DFT results

When LaPd2Ge2 [I4/mmm] (-4.5% uniaxial deformation along [001]) is calculated with DFT-r2SCAN, the mean transverse strain ε_trans is 1.876 %.

We ran DFT-PBE on Al5P3As2 [R3m] (+1% uniaxial strain along [0001]) and found that its mean transverse strain ε_trans is -0.196 %.

When trigonal lithium niobate (+1.6% uniaxial deformation along [11-20]) is calculated with DFT-PBE, the mean transverse strain ε_trans is -0.355 %.

When W7Mo [P-4m2] (+1.6% uniaxial deformation along [001]) is calculated with DFT-PBE, the mean transverse strain ε_trans is -0.308 %.

We ran PBE+D3(BJ) on tetragonal bismuth oxychloride [P4/nmm] (-2% uniaxial deformation along [001]) and found that its mean transverse strain ε_trans is 0.405 %.

We ran DFT-PBEsol on Cd3S2Se [P3m1] (+2% uniaxial strain along [0001]) and found that its mean transverse strain ε_trans is -0.615 %.

We ran DFT-PBEsol on LiZnPO4 [I-4] (-2% uniaxial strain along [001]) and found that its mean transverse strain ε_trans is 0.869 %.

When Ta3Nb5N8 [P3m1] (+1% uniaxial deformation along [0001]) is calculated with DFT-r2SCAN, the mean transverse strain ε_trans is -0.165 %.